## C12H14Cl2O5S [#2]
HSE results
calculated bandgap energy: 3.12 eV

## Ba2(O2)F2 [#12]
HSE results
calculated bandgap energy: 5.03 eV

## C12H10CuN2O6 [#9]
HSE results
calculated bandgap energy: 2.63 eV

## C2H5FeN2O3S [#15]
HSE results
calculated bandgap energy: 3.19 eV

## C18H13Br3N2O [P-1]
HSE results
calculated bandgap energy: 3.29 eV

## BiPtS [P213]
HSE results
calculated bandgap energy: 0.00 eV

## SrMnPuO6 [#163]
r²SCAN results
calculated bandgap energy: 0.89 eV

## CuC3N3H4Br [#2]
HSE results
calculated bandgap energy: 3.88 eV

## Na3PmTb2Se6 [#12]
HSE results
remark: 4f levels left out
calculated bandgap energy: 2.57 eV

## Zr3SnC2 [P63/mmc]
r²SCAN results
calculated bandgap energy: 0.00 eV

## Cu3GeBr2F6 [C2/m]
HSE results
calculated bandgap energy: 0.11 eV

## Y6CSe3S2 [C2/m]
r²SCAN results
calculated bandgap energy: 0.00 eV

## ThPd2Ge2 [I4/mmm]
HSE results
calculated bandgap energy: 0.00 eV

## Na3MnIn3Br8 [#166]
HSE results
calculated bandgap energy: 2.85 eV

## cubic BaTiO3 [Pm-3m]
GW (G₀W₀@r2SCAN) results
calculated bandgap energy: 3.30 eV
experimental value: band gap 3.41 eV (thermal gap from high-temperature equilibrium conductivity (above 600 C), conductivity minimum vs PO2)

## CsSrPrBr6 [#163]
HSE results
remark: 4f levels left out
calculated bandgap energy: 5.64 eV

## La2Au3Zn4Ga [#115]
r²SCAN results
calculated bandgap energy: 0.00 eV

## Al2CrS4 [#82]
HSE results
calculated bandgap energy: 2.51 eV

## FeRh6Al [#12]
r²SCAN results
calculated bandgap energy: 0.00 eV

## SrYAgBr6 [#163]
HSE results
calculated bandgap energy: 4.68 eV

## Fe2Nb2O7 [#12]
r2SCAN+U results
calculated bandgap energy: 1.90 eV

## CsNaYCl5 [#15]
HSE results
calculated bandgap energy: 6.22 eV

## (H3O)CdCl3 [#62]
HSE results
calculated bandgap energy: 4.98 eV

## NiPd5Zn2 [Pbam]
r²SCAN results
calculated bandgap energy: 0.00 eV

## cubic perovskite rubidium magnesium fluoride
HSE results
calculated bandgap energy: 9.61 eV

## MgNb2S4 [#58]
GW (G₀W₀@r2SCAN) results
calculated bandgap energy: 0.97 eV

## cubic manganese hexafluorozirconate
HSE results
calculated bandgap energy: 5.90 eV

## TlCuPaSe3 [#63]
r2SCAN+rVV10 results
calculated bandgap energy: 0.68 eV

## Rb3I2Br [#71]
HSE results
calculated bandgap energy: 4.92 eV

## Rb3ScNp2Te6 [#12]
HSE results
calculated bandgap energy: 1.34 eV

## Rb5CuP2 [#194]
HSE results
calculated bandgap energy: 0.80 eV

## RbMgCoCl5 [#15]
HSE results
calculated bandgap energy: 4.79 eV